Computed values

CuHg2AlTeS3 (P1, triclinic)
functional: MACE-MPA-0 (machine-learned potential)
modulus of rigidity (Hill average): 17.06 GPa
modulus of elasticity (Hill average): 45.56 GPa
Poisson's ratio from the Hill-averaged bulk and shear moduli: 0.335
longitudinal sound velocity v_l (polycrystalline): 3.401 km s⁻¹
transverse wave speed c_T in a polycrystalline solid: 1.693 km s⁻¹
θ_D from elastic constants: 193.6 K